We ran r2SCAN+rVV10 on Ge2MgSb7Te14 (Pm, no. 6) (two solute atoms near each other) and found that its d_min(Mg–Mg) is 4.222 angstrom.